| Compound | Symmetry | Method | Vibrational free energy at 50 K [meV atom⁻¹] | Vibrational free energy at 100 K [meV atom⁻¹] | Vibrational free energy at 200 K [meV atom⁻¹] | Vibrational free energy at 298 K [meV atom⁻¹] | Vibrational free energy at 600 K [meV atom⁻¹] | Vibrational free energy at 1000 K [meV atom⁻¹] |
|---|---|---|---|---|---|---|---|---|
| NaInTe2 | I4/mcm, #140 | r2SCAN+rVV10 | 16 | 7 | -25 | -70 | -250 | -549 |
| La2Cr3O12 | Fddd, #70 | r2SCAN meta-GGA | 73 | 70 | 57 | 37 | -59 | -239 |